DFT results

Within r2SCAN, an Ir atom occupying a Zr lattice site in tetragonal ZrO2 is found to have a nearest-neighbour Ir–O distance, charge state -3 of 2.01 Å and a magnitude of the Ir displacement from its lattice site for defect charge -3 of 1.23 Å.